A rhodium dopant on a gallium site in gallium nitride (charge -1, spin 3/2, about C3v symmetry, nucleus: Ga with 4 N at 1.90 to 1.96 Å, 3.2 Å from the atom with the most spin, mean of 3 alike) was studied in HSE06 hybrid DFT (remark: the isotropic part lacks core polarization), where its smallest-magnitude principal value of the ⁶⁹Ga hyperfine tensor equals -0.18 MHz, its middle principal value of A(⁶⁹Ga) by magnitude equals -0.69 MHz and its ⁶⁹Ga A-tensor eigenvalue of largest magnitude equals -2.14 MHz.

Within HSE06 hybrid DFT, a complex of a gallium-on-arsenic antisite and a sulfur dopant on an arsenic site in gallium arsenide (charge 0, spin 1/2, about C1 symmetry, nucleus: Ga with 1 Ga at 2.38 Å, 2 As at 2.47 to 2.49 Å and 1 S at 2.52 Å, 2.38 Å from the atom with the most spin) (remark: sensitive to the k-mesh; the isotropic part lacks core polarization) is found to have a smallest-magnitude principal value of the ⁶⁹Ga hyperfine tensor of -42.2 MHz, a middle principal value of A(⁶⁹Ga) by magnitude of -57.9 MHz and a ⁶⁹Ga A-tensor eigenvalue of largest magnitude of -60.4 MHz.